{"formula": "La2Mg4CuAu intermetallic", "sg": "No. 38", "xc": "r²SCAN", "electric field gradient Vzz at Cu [×10²¹ V/m²]": 5.92, "EFG asymmetry parameter η at the Cu site": 0.02, "unsigned quadrupole coupling constant (QCC) of Cu [MHz]": 31.5, "highest pure quadrupole resonance frequency of copper [MHz]": 15.7}
{"formula": "ZrBi3 intermetallic", "sg": "No. 63", "xc": "r²SCAN+rVV10", "E_form [eV atom⁻¹]": -0.24}
{"formula": "sodium dysprosium telluride (NaDyTe2)", "sg": "No. 166", "xc": "r²SCAN+rVV10 shifted to the HSE06 gap", "remark": "4f levels left out", "computed absorption edge offset above Eg [eV]": 1.21, "direct-transition absorption onset at α = 10 × 10⁴ cm⁻¹ [eV]": 3.04, "coefficient of direct absorption for 589 nm light [per μm]": 0.00, "limiting efficiency of a 0.5-micrometre-thick solar cell based on the direct absorption spectrum [%]": 2.5}
{"formula": "PbAcO2I", "sg": "P21/m", "xc": "r²SCAN+rVV10 shifted to the HSE06 gap", "direct-transition absorption onset at α = 1 × 10⁴ cm⁻¹ [eV]": 4.31, "computed absorption edge offset above Eg [eV]": 0.43, "direct-transition absorption onset at α = 10 × 10⁴ cm⁻¹ [eV]": 4.67, "coefficient of direct absorption for 589 nm light [per μm]": 0.00, "limiting efficiency of a 0.5-micrometre-thick solar cell based on the direct absorption spectrum [%]": 0.0}
{"formula": "Heusler Ni2MnSn", "sg": "No. 225", "xc": "r²SCAN", "total DOS at the Fermi energy calculated with SOC [per eV per atom]": 0.51}
{"formula": "C9H12N4O2S", "sg": "No. 12", "xc": "r²SCAN+rVV10", "valence-band separation Ev1 − Ev2 [eV]": 0.22}
{"formula": "Fr3NbTeS3", "sg": "R3m", "xc": "r²SCAN+rVV10", "V/N [Å³ per atom]": 39.6}
{"formula": "Sc2Ni2BiSb", "sg": "Pm", "xc": "r²SCAN shifted to the HSE06 gap", "index of refraction along a at a wavelength of 589 nm": 4.75, "index of refraction for b-polarized light (589 nm)": 4.77, "n(589 nm, E ⊥ ab)": 4.77}
{"formula": "SrCaAu", "sg": "Pnma", "xc": "r²SCAN", "ρλ product along the least favorable axis [×10⁻¹⁶ Ω m²]": 29.2}
{"formula": "Ni2TiS3", "sg": "P21/m", "xc": "r²SCAN+rVV10", "maximum integrated spin magnetization within an atomic sphere [μ_B]": 0.62}
{"formula": "NbVO4", "sg": "C2/c", "xc": "r²SCAN+U", "number of electrons in occupied 4d states per Nb atom": 2.5, "VBM-referenced center of mass of the occupied Nb 4d partial DOS [eV]": -5.87, "number of electrons in occupied 3d states per V atom": 3.1, "VBM-referenced center of mass of the occupied V 3d partial DOS [eV]": -2.61, "number of electrons in occupied 2p states per O atom": 4.9, "VBM-referenced center of mass of the occupied O 2p partial DOS [eV]": -4.65}
{"formula": "actinium nickel osmium oxide (AcNiOsO6)", "sg": "No. 149", "xc": "r²SCAN+U", "magnitude of ms(Ni) with SOC [μ_B]": 1.65, "magnitude of ms(Os) with SOC [μ_B]": 0.38}